Computed values

Task: estimate the r²SCAN molecular dynamics result for the recoil ejection of Ti from the surface of initially bare TiN(100), then modified (N replaced by 3 Cl: 2.8 per nm²) (kick along the outward normal to the Ti atom, which has 1 Ti-N and 4 Ti-Cl bonds to the surface and lies 0.48 Å below the highest atom, 0.71 nm² cell at 0 K, one trajectory after a recoil of 9.7 eV).
Answer: normal component of the Ti kinetic energy after 8.67 fs 8.60 eV, normal component of the Ti kinetic energy after 18.09 fs 7.66 eV, normal component of the Ti kinetic energy after 26.35 fs 6.83 eV, normal component of the Ti kinetic energy after 37.24 fs 5.02 eV, normal component of the Ti kinetic energy after 50.48 fs 3.12 eV and normal component of the Ti kinetic energy after 64.02 fs 2.07 eV